Simulation summary

HCOOH/Mo(110) with 2.3 EtCp nm⁻² preadsorbed (slab area 1.75 × 10⁻¹⁴ cm² per cell) was studied in r2SCAN+rVV10//rev-vdW-DF2 (remark: the same calculation in rev-vdW-DF2 missed its lab check on clean surfaces), where its adsorption energy (negative values indicate binding) equals -1.71 eV.